Formula & System & Functional & Remark & Result \\
\hline
Al–Tc pair (neutral atoms, isolated) & lowest electronic state found, unrestricted calculation & scalar-relativistic ωB97M-V & unlike r2SCAN's & number of spin-up minus spin-down electrons with the atoms 1.6 Å apart 2; number of spin-up minus spin-down electrons with the atoms 1.8 Å apart 2 \\
Cr–Sr pair (neutral atoms, isolated) & lowest electronic state found, unrestricted calculation & scalar-relativistic ωB97M-V & unlike r2SCAN's & number of spin-up minus spin-down electrons with the atoms 1.2 Å apart 2; number of spin-up minus spin-down electrons with the atoms 1.3 Å apart 2; number of spin-up minus spin-down electrons with the atoms 1.4 Å apart 2; number of spin-up minus spin-down electrons with the atoms 1.5 Å apart 2; number of spin-up minus spin-down electrons with the atoms 1.6 Å apart 2; number of spin-up minus spin-down electrons with the atoms 2.2 Å apart 6 \\
Tc–Sn pair (neutral atoms, isolated) & lowest electronic state found, unrestricted calculation & scalar-relativistic r²SCAN & - & number of spin-up minus spin-down electrons with the atoms 1.5 Å apart 3; number of spin-up minus spin-down electrons with the atoms 1.6 Å apart 3; number of spin-up minus spin-down electrons with the atoms 1.8 Å apart 3; number of spin-up minus spin-down electrons with the atoms 2 Å apart 3 \\
O–Mo pair (neutral atoms, isolated) & lowest electronic state found, unrestricted calculation & scalar-relativistic r²SCAN & - & number of spin-up minus spin-down electrons with the atoms 0.45 Å apart 0.00; number of spin-up minus spin-down electrons with the atoms 0.5 Å apart 0.00; number of spin-up minus spin-down electrons with the atoms 0.6 Å apart 0.00; number of spin-up minus spin-down electrons with the atoms 0.7 Å apart 0.00; number of spin-up minus spin-down electrons with the atoms 0.8 Å apart 2; number of spin-up minus spin-down electrons with the atoms 0.9 Å apart 2 \\
F–Ga pair (neutral atoms, isolated) & lowest electronic state found, unrestricted calculation & scalar-relativistic r²SCAN & - & number of spin-up minus spin-down electrons with the atoms 1 Å apart 0.00; number of spin-up minus spin-down electrons with the atoms 1.1 Å apart 0.00; number of spin-up minus spin-down electrons with the atoms 1.2 Å apart 0.00; number of spin-up minus spin-down electrons with the atoms 1.3 Å apart 0.00; number of spin-up minus spin-down electrons with the atoms 1.4 Å apart 0.00; number of spin-up minus spin-down electrons with the atoms 1.5 Å apart 0.00 \\
Te–Pt pair (neutral atoms, isolated) & lowest electronic state found, unrestricted calculation & scalar-relativistic PBE0 & unlike r2SCAN's & number of spin-up minus spin-down electrons with the atoms 0.4 Å apart 0.00 \\
V–Co pair (neutral atoms, isolated) & lowest electronic state found, unrestricted calculation & scalar-relativistic r²SCAN & - & number of spin-up minus spin-down electrons with the atoms 1.3 Å apart 2; number of spin-up minus spin-down electrons with the atoms 1.4 Å apart 2; number of spin-up minus spin-down electrons with the atoms 1.5 Å apart 2; number of spin-up minus spin-down electrons with the atoms 1.6 Å apart 2 \\
He–Li pair (neutral atoms, isolated) & lowest electronic state found, unrestricted calculation & scalar-relativistic r²SCAN & - & number of spin-up minus spin-down electrons with the atoms 1.2 Å apart 1; number of spin-up minus spin-down electrons with the atoms 1.3 Å apart 1; number of spin-up minus spin-down electrons with the atoms 1.4 Å apart 1; number of spin-up minus spin-down electrons with the atoms 1.5 Å apart 1; number of spin-up minus spin-down electrons with the atoms 1.6 Å apart 1; number of spin-up minus spin-down electrons with the atoms 1.8 Å apart 1 \\
an isolated pair of neutral N and Ta atoms & lowest electronic state found, spin-unrestricted & scalar-relativistic PBE0 & unlike r2SCAN's & number of spin-up minus spin-down electrons with the atoms 0.8 Å apart 2 \\
Be–V pair (neutral atoms, isolated) & lowest electronic state found, unrestricted calculation & scalar-relativistic Hartree-Fock & unlike r2SCAN's & number of spin-up minus spin-down electrons with the atoms 0.15 Å apart 1; number of spin-up minus spin-down electrons with the atoms 0.2 Å apart 3; number of spin-up minus spin-down electrons with the atoms 1.3 Å apart 5; number of spin-up minus spin-down electrons with the atoms 1.4 Å apart 5 \\
S–Ba pair (neutral atoms, isolated) & lowest electronic state found, unrestricted calculation & scalar-relativistic Hartree-Fock & unlike r2SCAN's & number of spin-up minus spin-down electrons with the atoms 0.45 Å apart 2 \\
Sn–Hf pair (neutral atoms, isolated) & lowest electronic state found, unrestricted calculation & scalar-relativistic ωB97M-V & unlike r2SCAN's & number of spin-up minus spin-down electrons with the atoms 1.5 Å apart 0.00; number of spin-up minus spin-down electrons with the atoms 2.4 Å apart 2 \\
Ca–Sc pair (neutral atoms, isolated) & lowest electronic state found, unrestricted calculation & scalar-relativistic r²SCAN & - & number of spin-up minus spin-down electrons with the atoms 0.2 Å apart 1; number of spin-up minus spin-down electrons with the atoms 0.25 Å apart 3; number of spin-up minus spin-down electrons with the atoms 0.3 Å apart 3; number of spin-up minus spin-down electrons with the atoms 0.35 Å apart 3; number of spin-up minus spin-down electrons with the atoms 0.4 Å apart 1; number of spin-up minus spin-down electrons with the atoms 0.45 Å apart 1 \\
an isolated pair of neutral Ir and Pt atoms & lowest electronic state found, spin-unrestricted & scalar-relativistic Hartree-Fock & unlike r2SCAN's & number of spin-up minus spin-down electrons with the atoms 2.2 Å apart 5 \\
an isolated pair of neutral Ne and Ti atoms & lowest electronic state found, spin-unrestricted & scalar-relativistic Hartree-Fock & unlike r2SCAN's & number of spin-up minus spin-down electrons with the atoms 0.2 Å apart 2; number of spin-up minus spin-down electrons with the atoms 0.6 Å apart 4; number of spin-up minus spin-down electrons with the atoms 0.7 Å apart 4; number of spin-up minus spin-down electrons with the atoms 0.8 Å apart 4; number of spin-up minus spin-down electrons with the atoms 0.9 Å apart 4; number of spin-up minus spin-down electrons with the atoms 1.8 Å apart 2 \\
Ge–Cd pair (neutral atoms, isolated) & lowest electronic state found, unrestricted calculation & scalar-relativistic Hartree-Fock & the basis may hold a barely bound electron too tightly; unlike r2SCAN's & number of spin-up minus spin-down electrons with the atoms 0.35 Å apart 2 \\